Calculated properties

HSE06 gives the (001) surface plane of cubic SnN2 (space group Pa-3) (film thickness 12.7 Å) a surface energy of 1.60 J/m².
vdW-DF2 gives the (100) surface of CuAsSe (space group Pnma) (11.6 Å film) (remark: doubtful: it includes the strain energy of another functional's geometry) a surface energy of 0.34 J/m².
PET-MAD-S 1.6 (machine-learned potential) gives the (010) surface of ScAlGe (space group Cmcm) (4.9 Å film) a surface energy of 1.36 J/m².
r2SCAN predicts that the (010) surface plane of orthorhombic BaHfSe3 (space group Cmcm) (film thickness 10.7 Å) has a surface energy of 0.26 J/m².